First-principles data

Compound & Symmetry & Case & Functional & Remark & γ$_{surf}$ [J/m²] \\
\hline
MgCu$_3$Zn$_2$ & P6$_3$/mmc & (10-10) surface plane, film thickness 3.6 Å & optPBE-vdW & doubtful: it includes the strain energy of another functional's geometry & 1.2 \\
Mg4Ag3Sn & R-3m & (11-20) surface, 4.7 Å film & LDA & doubtful: it includes the strain energy of another functional's geometry & 1.0 \\
W$_2$IrRh & P4/mmm & (110) surface plane, film thickness 7.7 Å & r²SCAN & - & 3.5 \\
Ca$_2$Cu$_2$PAs & P-6m2 & (11-20) surface plane, film thickness 6.1 Å & r²SCAN & - & 1.2 \\
Rb2TcCl2I4 & C2/m & (110) surface, 12.2 Å film & LDA & doubtful: it includes the strain energy of another functional's geometry & 0.2 \\
chalcopyrite AgInSe$_2$ & I-42d & (110) surface plane, film thickness 8.6 Å & GGA-PBEsol & - & 0.3 \\
La$_2$ZnVO$_6$ & R-3 & (11-20) surface plane, film thickness 11.1 Å & GGA-PBEsol & - & 1.0 \\
NaO$_2$Cl & C2/c & (100) surface plane, film thickness 8.7 Å & r²SCAN+rVV10 & - & 0.3 \\
ordered CdSe$_{0.5}$Te$_{0.5}$ & Pmc2$_1$ & (010) surface plane, film thickness 7.7 Å & MACE-MPA-0 (machine-learned potential) & - & 0.2 \\
Ga$_3$Bi & P6$_3$/mmc & (0001) surface plane, film thickness 11.5 Å & WC & doubtful: it includes the strain energy of another functional's geometry & 0.5 \\
Co2Sn3 & P63/mmc & (0001) surface, 6.3 Å film & GGA-PBEsol & - & 0.8 \\
BeZn$_3$S$_4$ & I-42m & (100) surface plane, film thickness 7.8 Å & LDA & doubtful: it includes the strain energy of another functional's geometry & 1.7 \\
Hf2AlN & R-3m & (11-20) surface, 7.9 Å film & SOGGA & doubtful: it includes the strain energy of another functional's geometry & 2.3 \\
Na6MgSn2 & C2/m & (010) surface, 10.9 Å film & r²SCAN+SOC & doubtful: it includes the strain energy of another functional's geometry & 0.4 \\
CaY$_2$Cu$_6$ & P6/mmm & (10-10) surface plane, film thickness 18.8 Å & GGA-PBEsol & - & 1.4 \\
ZrAuZn$_2$ & Fm-3m & (110) surface plane, film thickness 6.7 Å & r²SCAN+SOC & - & 1.3 \\
SrZnSb$_2$ & I4/mmm & (100) surface plane, film thickness 6.5 Å & r²SCAN & - & 0.7 \\
Mg2YAs2 & P-3m1 & (10-11) surface, 13.1 Å film & HSEsol & doubtful: it includes the strain energy of another functional's geometry & 0.7 \\
Ag$_2$Zn$_2$Sn & P4/mbm & (100) surface plane, film thickness 7.8 Å & r²SCAN & - & 0.6 \\
La$_3$Pd$_2$Au$_3$ & Cmcm & (110) surface plane, film thickness 7.7 Å & HISS & doubtful: it includes the strain energy of another functional's geometry & 1.1 \\
SrO2 & Immm & (100) surface, 18.9 Å film & SevenNet-0 (machine-learned potential) & - & 0.7 \\
ζ′-Au$_5$Sn & - & (10-10) surface plane, film thickness 8.8 Å & HSE & doubtful: it includes the strain energy of another functional's geometry & 0.8 \\
fluorite-type PtSn$_2$ & Fm-3m & (110) surface plane, film thickness 11.4 Å & r²SCAN & - & 0.7 \\
Pt$_4$In & I4/m & (100) surface plane, film thickness 9.4 Å & GGA-PBEsol & - & 1.8 \\